Simulation summary

Compound  Space group  System  Functional  Remark  Relative resistivity change in a transverse magnetic field (orbital effect, averaged over three axes, B times mean free path of 100 T nm) [%]  Relative resistivity change in a transverse magnetic field (orbital effect, averaged over three axes, B times mean free path of 1000 T nm) [%]  Longitudinal Lorentz-force magnetoresistance Δρ/ρ<sub>0</sub> (three-axis mean, B × mean free path = 100 T nm) [%]  Longitudinal Lorentz-force magnetoresistance Δρ/ρ<sub>0</sub> (three-axis mean, B × mean free path = 1000 T nm) [%]
La<sub>5</sub>Cu<sub>4</sub>P<sub>4</sub>O<sub>4</sub>Cl<sub>2</sub>  I4/mmm  cell and coordinates from the r²SCAN meta-GGA  HSE06 + Boltzmann transport with a constant mean free path  not checked against measurements  4.8  190  0.094  0.50
CaCd2  Imma  r2SCAN structure, axes a < b < c  r²SCAN + spin-orbit coupling + Boltzmann transport with a constant mean free path  not checked against measurements  3.0  66  1.4  28
Rh<sub>3</sub>In<sub>2</sub>S<sub>2</sub>  R-3m  cell and coordinates from the r²SCAN meta-GGA  r²SCAN + spin-orbit coupling + Boltzmann transport with a constant mean free path  not checked against measurements  0.38  16  0.23  9.3
LaOs<sub>2</sub>B<sub>2</sub>  Fddd  structure optimized with r2SCAN, axes chosen so that c > b > a  r²SCAN + Boltzmann transport with a constant mean free path  not checked against measurements  1.5  39  0.48  9.5
CoPdO<sub>2</sub> delafossite  -  cell and coordinates from the r²SCAN meta-GGA  HSE06 + Boltzmann transport with a constant mean free path  not checked against measurements  0.14  12  0.002  0.12
LiNi<sub>2</sub>P<sub>2</sub>  I4/mmm  cell and coordinates from the r²SCAN meta-GGA  LAK + Boltzmann transport with a constant mean free path  not checked against measurements  1.1  31  0.57  16
Hf<sub>3</sub>Cu<sub>4</sub>Si<sub>2</sub>  P-62m  cell and coordinates from the r²SCAN meta-GGA  r²SCAN + spin-orbit coupling + Boltzmann transport with a constant mean free path  not checked against measurements  2.1  56  0.72  13
Ti3SiC2  P63/mmc  r2SCAN structure  HSE06 + Boltzmann transport with a constant mean free path  not checked against measurements  0.94  19  0.30  4.7
SrAu<sub>2</sub>Sn<sub>2</sub>  P4/nmm  cell and coordinates from the r²SCAN meta-GGA  HSE06 + Boltzmann transport with a constant mean free path  not checked against measurements  3.1  63  1.4  20
Y<sub>2</sub>BiO<sub>2</sub>  I4/mmm  cell and coordinates from the r²SCAN meta-GGA  r²SCAN + Boltzmann transport with a constant mean free path  not checked against measurements  0.52  21  0.18  4.9
ScRh<sub>3</sub>  Pm-3m  cell and coordinates from the r²SCAN meta-GGA  r²SCAN + Boltzmann transport with a constant mean free path  not checked against measurements  0.99  33  0.35  4.0
ScRe<sub>2</sub>  P6<sub>3</sub>/mmc  cell and coordinates from the r²SCAN meta-GGA  LAK + Boltzmann transport with a constant mean free path  not checked against measurements  1.5  41  0.52  9.7
YAg<sub>2</sub>  I4/mmm  cell and coordinates from the r²SCAN meta-GGA  HSE06 + Boltzmann transport with a constant mean free path  not checked against measurements  0.63  23  0.28  13
Ru<sub>4</sub>Al<sub>3</sub>B<sub>2</sub>  P4/mmm  cell and coordinates from the r²SCAN meta-GGA  LAK + Boltzmann transport with a constant mean free path  not checked against measurements  2.9  70  0.61  7.5
CaHg<sub>3</sub>  P6<sub>3</sub>/mmc  cell and coordinates from the r²SCAN meta-GGA  LAK + Boltzmann transport with a constant mean free path  not checked against measurements  4.9  80  2.9  39
RuAl<sub>6</sub>  Cmcm  crystal structure from r2SCAN, cell edges b, a, c in order of increasing length  HSE06 + Boltzmann transport with a constant mean free path  not checked against measurements  3.6  110  2.0  23